Simulation summary

O vacancy near the amorphous La₂O₃/amorphous SiO₂ interface, distance to interface 2 = 2.9 Å, in a-La₂O₃, La coordination number 4 | r2SCAN (remark: one site in one model; the glass itself may hold the carrier; includes a wider rearrangement of the stack; the carrier is trapped on other atoms nearby; not converged with the cell's size; a lower structure may be missing; the same calculation in HSE06 missed its lab check) | (+2/+1) charge transition level above the VBM of amorphous La₂O₃: 3.10 eV